Computed values

Compound  Space group  Case  Functional  Remark  Density of electronic states g(E) within roughly 0.4 eV on either side of the Fermi level [states/eV per atom]
tetragonal ScRhGaAl4  P4/mmm  -  vdW-DF3-opt1  -  0.293
rhombohedral InAlTe3  R3m  lead at the aluminum position (Pb_Al), 1 out of 7  rVV10  doubtful: the result may have an error that comes from the set-up or the analysis  0.338
monoclinic MgYPd4Pb2  C2/m  -  DFT-PBEsol  -  0.427
rhombohedral CuCo3Ni2S8  R3m  neutral copper antisite on the nickel site (Cu_Ni) (6-fold site), cell size N_atoms = 28  DFT-PBEsol  -  0.540
monoclinic AlB3N3As  Pm  neutral nitrogen vacancy (V_N) (site 2 of 3), cell size N_atoms = 32  DFT (r2SCAN)  -  0.089
rhombohedral LaNiCu2  R3m  neutral copper vacancy (V_Cu) (10-fold site), cell size N_atoms = 32  GAM  -  0.728
tetragonal Y2RuFeSi2  P-4m2  gallium at the silicon position (Ga_Si), 1 out of 8  r²SCAN+SOC  -  0.701
trigonal Y3AgIn5  P31m  -  hybrid DFT (HSE06)  -  0.378
La6RuIr2Rh  R3  neutral Ir vacancy (next to 6 La and 1 Rh), 30-atom cell  hybrid DFT (HSE06)  -  0.498
hexagonal Ta2W3C5  P-6m2  neutral tantalum vacancy (V_Ta), cell size N_atoms = 40  DFT (r2SCAN)  -  0.344
orthorhombic Ta3GeN  Cmcm  -  HISS  -  0.307
W3SnS4Se4  Pm  Cl substituting for S (site 1 of 4), 1 in 8  rVV10  -  0.314